Computed values

When one impact of a neutral 75 eV Ar atom on bare W(110) (incident along the normal, on a line that passes 0.87 Å from W at the top and 0.84 Å from W 2.1 Å below the top, slab at 0 K, depths below the host's highest atom, negative above it) is calculated with r2SCAN molecular dynamics (remark: one trajectory, not a mean), the gain in potential energy (at 0.7 fs) is -0.03 eV, the gain in potential energy (at 4.1 fs) is 0.00 eV, the gain in potential energy (at 7.5 fs) is 0.21 eV, the gain in potential energy (at 10.9 fs) is 1.29 eV, the gain in potential energy (at 14.4 fs) is 8.20 eV and the gain in potential energy (at 18.4 fs) is 37.85 eV.
We ran r2SCAN molecular dynamics on the recoil ejection of F from the surface of F-modified a-HfO2 (O → 2 F, 0.8 per nm²), initially bare (PKA: F with 2 F–Hf bonds to the surface, depth from topmost atom: 0.57 Å, E_PKA = 9.467 eV, direction: outward normal, cell: 1.19 nm², temperature: 0 K, one trajectory) (remark: the fragment may still share charge with the slab where its flight was stopped; a learned potential made the glass) and found that its gain in potential energy (at 50.77 fs) is 6.22 eV and its gain in potential energy (at 60.87 fs) is 6.52 eV.